Calculated properties

compound & space group & system & method & remark & result \\
\hline
Na3SbO4 & P4122 & - & HSE06 & - & ρ 4.330 g/cm^3; mean NN distance 2.097 Å; unit cell dimension a 6.542 Å; lattice constant c 9.130 Å; Na–neighbour distance averaged over the 2 closest atoms 2.290 Å \\
Ag7In3 & C2/m & (100) surface, 14.6 Å film & r²SCAN+D3(BJ)-ATM & doubtful & electronic DOS in a window of about ±0.2 eV centered on the Fermi energy 0.337 states/eV per atom \\
Zr2AgZn6 & P6/mmm & - & SevenNet-0 (machine-learned potential) & - & average volume per atom 17.0 Å³ per atom \\
Mg1 Sn4 Te5 & C2/m & neutral Te vacancy (site 2 of 3), 30-atom simulation cell & r2SCAN & - & calculated electronic gap between occupied and empty levels 0.182 eV \\
TiMn2Sb & Fm-3m & neutral Mn vacancy, 32-atom cell, from the pure elements & BEEF-vdW & doubtful: it includes the strain energy of another functional's geometry & formation enthalpy -0.04 eV \\
gallium niobate & P2/c & (001)-oriented surface, slab thickness = 7.4 Å & HISS+SOC & doubtful: it includes the strain energy of another functional's geometry & surface energy γ 1.51 J m-2 \\
Ru1 Se2 Zr6 & P-62m & - & PET-OMat-S (machine-learned potential) & - & elastic stiffness coefficient c$_{44}$ 61.67 GPa; highest zone-center phonon frequency of the computed cell 226.9 cm⁻¹; ν (Hill average) 0.300; polycrystalline longitudinal sound velocity 4.985 km/s; polycrystalline transverse sound velocity 2.664 km/s; Debye temperature from elastic constants 326.2 K \\
C2 Ga1 Si1 Ti4 & P-6m2 & Hg substitutional on Ga, 1/4 substitution & r2SCAN & - & electronic DOS in a window of about ±0.4 eV centered on the Fermi energy 0.367 states/eV per atom \\
Au1 Rb1 Se1 & Cmcm & - & TASK & - & calculated widest DOS gap near the Fermi level E$_{F}$ 3.190 eV; calculated electronic gap between occupied and empty levels 3.190 eV \\
Ga1 H1 Rb1 Sb1 & P3m1 & (11-20)-oriented surface, slab thickness = 10.9 Å & LDA & - & electron affinity χ 2.78 eV \\
Fe1 In1 Zr2 & P4/mmm & - & HSE06 & - & magnetization M 0.20 μ_B/atom \\
K1 Li1 O1 & Cmce & - & GW (G0W0@PBE) & - & calculated lowest direct bandgap 4.142 eV \\
Al1 Mn2 Zn1 & P4/mmm & - & PBEsol+DMFT & - & long-time d-shell moment in the paramagnet (maximum over sites) 2.868 μB; largest equal-time local magnetic moment of any d shell 3.174 μB \\
HgGa2Se2 & C2/m & (010) surface, 7.5 Å film & TM & doubtful: it includes the strain energy of another functional's geometry & surface energy γ 0.54 J m-2 \\
γ-tellurium dioxide & - & (100)-oriented surface, slab thickness = 6.4 Å & PBEsol & - & E$_{vac}$ − E$_{VBM}$ 6.39 eV \\
GaAlPSb & Cm & (010) surface, 4.1 Å film & PBEsol & - & surface energy γ 0.52 J m-2 \\
calcium nitride chloride & P6$_{3}$/mmc & (11-20)-oriented surface, slab thickness = 7.2 Å & HSE06 & - & calculated lowest direct bandgap 2.148 eV \\
As2 Ga4 P1 Sb1 & Amm2 & neutral Ga vacancy (next to 2 As and 2 Sb), 32-atom supercell, elemental reference states & PET-OMat-S (machine-learned potential) & - & formation enthalpy 1.77 eV \\
Ba1 Mg1 O2 & P3$_{1}$21 & - & HSEsol & - & calculated bandgap 4.73 eV \\
Se1 Te3 Ti1 Zr1 & Pm & In substitutional on Ti, 1/4 substitution & LDA & - & electronic DOS in a window of about ±0.4 eV centered on the Fermi energy 0.381 states/eV per atom \\
Ag1 Cu1 Ni1 Sn1 & R-3m & - & PBEsol & - & elastic stiffness coefficient c$_{33}$ 230.2 GPa; elastic stiffness coefficient c$_{44}$ 27.54 GPa; ν (Hill average) 0.406; polycrystalline longitudinal sound velocity 4.223 km/s; polycrystalline transverse sound velocity 1.678 km/s; Debye temperature from elastic constants 231.3 K \\
InAl8 & I4/mmm & (100) surface, 8.8 Å film & LDA & - & E$_{vac}$ − E$_{F}$ 3.96 eV \\
SrCdAsI & R-3m & - & r²SCAN+D3(BJ) & - & E$_{form}$ -1.31 eV per atom \\
Al1 In3 N4 & Pmn2$_{1}$ & neutral In-on-Al antisite, 32-atom simulation cell & r2SCAN & - & average outward relaxation of the first-neighbor shell around the defect 0.184 Å; maximum atomic displacement in the host lattice 0.215 Å \\
Ca2 Mn2 O2 S1 Se1 & P1 & - & LDA & - & calculated widest DOS gap near the Fermi level E$_{F}$ 1.637 eV; calculated electronic gap between occupied and empty levels 1.637 eV \\
La2 O6 Sn1 Sr1 & P2$_{1}$/c & (001)-oriented surface, slab thickness = 12.0 Å & N12-SX & - & E$_{vac}$ − E$_{VBM}$ 5.74 eV \\
Au8 Ca1 Ni4 & C2/m & neutral interstitial Au, 26-atom simulation cell & HSE06 & doubtful: a label or description may not fit the structure that was computed & electronic DOS in a window of about ±0.4 eV centered on the Fermi energy 0.362 states/eV per atom \\
La1 Si1 Zn1 & I4$_{1}$md & - & optB86b-vdW & - & electronic DOS in a window of about ±0.2 eV centered on the Fermi energy 0.730 states/eV per atom \\
Cd2 Mg1 S1 Se2 & Cmc2$_{1}$ & (010)-oriented surface, slab thickness = 7.3 Å & r2SCAN & - & surface energy γ 0.41 J m-2 \\
Ba2 Ca1 S3 Se1 Sr1 & Pm & - & HSE06 & doubtful & electron effective mass 0.43 m₀ \\
Ag1 Ge2 Pd1 Sr1 & I-4m2 & In substitutional on Pd, 1/5 substitution & PBEsol & - & substitutional energy 0.62 eV \\
Ag1 Au6 Bi5 In4 & Fmmm & - & r2SCAN & doubtful: it includes the strain energy of another functional's geometry & E$_{form}$ 0.09 eV per atom \\